{"formula": "Mg₆AgAu", "sg": "#187", "xc": "r²SCAN", "plasma frequency [eV]": 6.87, "Fermi velocity vF (rms) [×10⁵ m/s]": 10.8, "bulk resistivity × electron mean free path [×10⁻¹⁶ Ω m²]": 11.6, "minimum plasma frequency [eV]": 6.79, "plasma frequency along the direction where it is highest [eV]": 7.03, "ρλ along the most favorable axis [×10⁻¹⁶ Ω m²]": 11.2}
{"formula": "Ti3RhIr2", "sg": "Cmmm", "xc": "r²SCAN", "plasma frequency [eV]": 5.16, "Fermi velocity vF (rms) [×10⁵ m/s]": 3.89, "bulk resistivity × electron mean free path [×10⁻¹⁶ Ω m²]": 8.15, "minimum plasma frequency [eV]": 4.60, "plasma frequency along the direction where it is highest [eV]": 6.03, "ρλ along the most favorable axis [×10⁻¹⁶ Ω m²]": 6.07}